Simulation summary

With GGA-PBEsol, we obtain for a two-dimensional structure of β-HfNCl (2-layer-thick film) an ionization potential of 6.59 eV.
Calculations on the (110) surface of FeNi3B2 (space group Fmm2) (5.4 Å film) with GGA-PBEsol (remark: not the ground state) yield a surface energy of 2.80 J/m2.
With PET-OMat-S (machine-learned potential), we obtain for a (001)-oriented surface of Sn4Ni3 (space group C2/m, #12) (thickness t = 10.2 Å) a surface energy of 0.84 J/m2.
With GGA-PBEsol, we obtain for a neutral Si vacancy defect (next to 2 Ge and 2 Si) in Si3CGe2 (space group I-4m2, #119) (simulation box of 30 atoms) a mean outward shift of the defect site's first shell of neighbours of -0.359 Å and a largest shift of a host atom of 0.521 Å.
With RPBE, we obtain for the (110) surface of Ca4ZnO5 (space group I4/m) (15.9 Å film) an ionization potential of 3.03 eV.
With optB86b-vdW, we obtain for Hf substituting for Sc in ScSn2 (space group I41/amd) (25% Hf) a density of states within about 0.4 eV of the Fermi level of 0.435 states/eV per atom.
Calculations on SnTiZr2Pb4O12 (space group I4mm, #107) with GGA-PBEsol yield a formation energy of -2.24 eV/atom.
Calculations on Al4InGaN6 (space group Cm) with PET-MAD-S 1.6 (machine-learned potential) yield a shear modulus (Hill average) of 112.3 GPa, a Young's modulus (Hill average) of 281.3 GPa, a highest zone-centre vibration of the computed cell of 763.2 cm⁻¹, an energy of mixing from Al5GaN6 and In5GaN6 in the P31m structure of 10.79 meV/atom, a Poisson's ratio (Hill average) of 0.253 and a Vickers hardness (empirical estimate) of 16.95 GPa.
Calculations on Ta2W3Mo (space group Cmm2) with PET-OMat-S (machine-learned potential) yield a lowest optical phonon at the zone centre (negative if imaginary) of 57.31 cm⁻¹.
With GGA-PBE, we obtain for substitutional Cl on the Te site in ZnTe (space group R3m, #160) (12.5% Cl doping, +2% biaxial strain in the (111) plane) a lattice constant a of 4.458 Å, a lattice constant c of 10.49 Å, a mean distance from the doped site to its 4 nearest neighbours of 2.716 Å and a change in volume per atom of -0.441 %.
Calculations on a (001)-oriented surface of CdSb (space group Pbca, #61) (thickness t = 17.1 Å) with HSE06 hybrid DFT yield an electron affinity of 3.76 eV.
Calculations on a two-dimensional structure of ZrSeTe (space group P3m1, #156) (2-layer-thick film) with rev-vdW-DF2 (remark: doubtful) yield a work function of 5.18 eV.